Simulation summary

formula & case & theory & remark & result \\
\hline
surface dissociation step Ti(NH$_{3}$)I* + * → Ti(NH$_{3}$)* + I* on N/Ti-terminated TiN(100) & - & harmonic transition-state theory on RPBE//rev-vdW-DF2 & - & log10 of the forward rate constant in s⁻¹ (200 °C) 2.6; log10 of the forward rate constant in s⁻¹ (300 °C) 4.6; log10 of the forward rate constant in s⁻¹ (400 °C) 6.0 \\
one Zn atom on free-standing monolayer 1H-MoS2 with one Mo vacancy & where it lands & r2SCAN+rVV10 & this method missed its lab check & distance from the sheet's mid-plane 0.01 Å \\